When Be_Si at the C-core 30° Shockley partial in the basal plane of hexagonal SiC (silicon carbide) (space group P6_3mc) (4H polytype, Burgers vector 1/3⟨1-100⟩, line along ⟨11-20⟩, glide plane (0001), core structure: glide set, with its core atoms paired along the line, one defect per 12.3 Å of line) is calculated with HSE06 on r2SCAN geometries (remark: not checked against measurements), the most stable charge state (at the core, Fermi level at mid-gap) is -1 e, the most stable charge state (in the bulk, Fermi level at mid-gap) is -2 e, the transition level above the bulk valence band (0/-1, at the core) is 1.03 eV, the transition level above the bulk valence band (-1/-2, at the core) is 1.99 eV, the transition level above the bulk valence band (0/-1, in the bulk) is 0.26 eV and the transition level above the bulk valence band (-1/-2, in the bulk) is 1.12 eV.

We ran r2SCAN+rVV10 on r2SCAN geometries on Ir interstitial in a-Y2O3 (E_F at midgap) (remark: not checked against measurements; a learned potential made the glass) and found that its most stable charge state is 1 e.

We ran HSE06 on r2SCAN geometries on Na_i at the core of the undissociated 60° dislocation in cubic Si (silicon) (space group Fd-3m) (Burgers vector 1/2⟨110⟩, line along ⟨110⟩, glide plane (111), core structure: glide set, with a 5/7 ring and its core atoms paired along the line, one defect per 15.4 Å of line) (remark: not checked against measurements) and found that its most stable charge state (at the core, Fermi level at mid-gap) is 1 e and its most stable charge state (in the bulk, Fermi level at mid-gap) is 1 e.

When an extra Ti atom in organosilicate glass (SiCOH) with CH2 as a quarter of its bridges (E_F at midgap) is calculated with DD-PBE0 on r2SCAN geometries (remark: not checked against measurements; the glass is a bond-switching model), the most stable charge state is 1 e.

We ran r2SCAN+rVV10 on r2SCAN geometries on an extra Rh atom in amorphous LaAlO3 (Fermi level at mid-gap) (remark: not checked against measurements; a learned potential made the glass) and found that its most stable charge state is 1 e.

We ran PBEsol on r2SCAN geometries on Ir interstitial in a-La2Hf2O7 (E_F at midgap) (remark: not checked against measurements; a learned potential made the glass) and found that its most stable charge state is 1 e.

When Mg interstitial in a-Ga2O3 (E_F at midgap) is calculated with PBEsol on r2SCAN geometries (remark: not checked against measurements; a learned potential made the glass), the most stable charge state is 2 e.

When Ni interstitial in a-ZrO2 (E_F at midgap) is calculated with DD-PBE0 on r2SCAN geometries (remark: not checked against measurements; a learned potential made the glass), the most stable charge state is 2 e.

When Ge interstitial in a-Ta3N5 (E_F at midgap) is calculated with HSE06 on r2SCAN geometries (remark: not checked against measurements; a learned potential made the glass), the most stable charge state is 4 e.

When an additional nickel atom in an amorphous Si-rich SiN:H matrix with 13 atomic percent hydrogen (E_F at midgap) is calculated with DD-PBE0 on r2SCAN geometries (remark: not checked against measurements; the glass is a bond-switching model), the most stable charge state is 0.00 e.

When O_P at the In core of the 30° Shockley partial dislocation in cubic InP (indium phosphide) (space group F-43m) (Burgers vector 1/6⟨112⟩, line along ⟨110⟩, glide plane (111), core structure: glide set, with its core atoms paired along the line, one defect per 16.7 Å of line) is calculated with HSE06 on r2SCAN geometries (remark: not checked against measurements), the most stable charge state (at the core, Fermi level 65% of the way up the gap) is 1 e, the most stable charge state (in the bulk, Fermi level 65% of the way up the gap) is 1 e and the transition level above the bulk valence band (+1/0, in the bulk) is 1.14 eV.

When an extra Ir atom in H-free amorphous silicon oxycarbide with 9% C (E_F at midgap) is calculated with PBEsol on r2SCAN geometries (remark: not checked against measurements; the glass is a bond-switching model), the most stable charge state is 1 e.